Calculated properties

We ran ωB97M-V/SMD//B3LYP-D4 on the aqueous cleavage of the Si-O bond of Si(CH3)(OH)2-OSi(OH)3 (a cluster model of a low-k organosilicate) by HF with HCl (3 further explicit waters, etchant at 1 mol/L, its parts already together, associative path) (remark: this method missed its lab check; in ωB97M-V/SMD it lies below a neighboring minimum, so is no barrier from that side) and found that its Gibbs free energy of TS3 (Si-O bond cleavage and H transfer) relative to the separated reactants at 25 °C is 34.0 kJ mol⁻¹.

When the aqueous cleavage of the Si-N bond of the silicon oxynitride cluster model Si(OSiH3)2(NH2)-NHSiH3 by two HF (3 additional explicit water molecules, 1 M preassociated etchant, associative pathway) is calculated with PBE0-D3(BJ)/SMD//B3LYP-D4 (remark: this method missed its lab check; in ωB97M-V/SMD it lies below a neighboring minimum, so is no barrier from that side), the ΔG(isolated reactants → TS3) at 25 °C with the Si-F bond forming in TS3 is -7.4 kJ mol⁻¹ and the Gibbs free energy of the fourth transition state (Si-N bond cleavage) relative to the separated reactants at 25 °C is -40.9 kJ mol⁻¹.